Simulation summary

Mo₆BaS₈ (R3̄, no. 148), +0.8% biaxial strain in the (0001) plane
functional: GGA-PBEsol
a-axis lattice constant: 9.229 Å
unit-cell parameter c: 11.70 Å
density: 5.597 g/cm³
mean nearest-neighbor separation: 2.434 Å
shortest S–neighbor distance in the first coordination shell: 2.367 Å
d_max from S to its first coordination shell: 2.575 Å
expt.: unstrained Mo6BaS8 (rhombohedral, R-3): a = 9.31, c = 11.7 Å (hexagonal axes)

Li2AgAlN2 (Pmn21), at 12 GPa
functional: GGA-PBE
a-axis lattice constant: 3.122 Å
unit-cell edge length b: 7.975 Å
unit-cell parameter c: 4.694 Å
density: 5.021 g/cm³
mean nearest-neighbor separation: 1.940 Å
shortest Ag–neighbor distance in the first coordination shell: 2.263 Å

Ru₂PbSrO₆ (I4̄2m, no. 121)
functional: GGA-PBE
a-axis lattice constant: 5.571 Å
unit-cell parameter c: 8.072 Å
density: 7.860 g/cm³
mean nearest-neighbor separation: 2.121 Å

GeSi₃O₈ (P2/m, no. 10), +1% biaxial strain in the (001) plane
functional: GGA-PBEsol
a-axis lattice constant: 4.290 Å
unit-cell edge length b: 2.761 Å
unit-cell parameter c: 8.438 Å
density: 4.733 g/cm³
mean nearest-neighbor separation: 1.800 Å
shortest Ge–neighbor distance in the first coordination shell: 1.851 Å

NbTiAlO₆ (P4₂nm, no. 102), +3% uniaxial strain along [110]
functional: GGA-PBEsol
a-axis lattice constant: 4.650 Å
unit-cell parameter c: 8.759 Å
density: 4.626 g/cm³
mean nearest-neighbor separation: 1.928 Å
shortest O–neighbor distance in the first coordination shell: 1.883 Å
d_max from O to its first coordination shell: 2.046 Å

TiHf₃O₈ (Immm, no. 71), +1.5% biaxial strain in the (001) plane
functional: GGA-PBEsol
a-axis lattice constant: 6.370 Å
unit-cell edge length b: 6.828 Å
unit-cell parameter c: 6.695 Å
density: 8.112 g/cm³
mean nearest-neighbor separation: 2.030 Å
shortest Ti–neighbor distance in the first coordination shell: 1.976 Å

PbAg₂AsI (P3m1, no. 156)
functional: GGA-PBEsol
a-axis lattice constant: 4.418 Å
unit-cell parameter c: 7.907 Å
density: 7.762 g/cm³
mean nearest-neighbor separation: 2.717 Å
shortest I–neighbor distance in the first coordination shell: 2.942 Å
d_max from I to its first coordination shell: 3.580 Å

scandium niobate (Pmn2₁, no. 31)
functional: GGA-PBEsol
a-axis lattice constant: 3.385 Å
unit-cell edge length b: 7.568 Å
unit-cell parameter c: 5.306 Å
density: 4.932 g/cm³
mean nearest-neighbor separation: 1.962 Å
shortest O–neighbor distance in the first coordination shell: 1.839 Å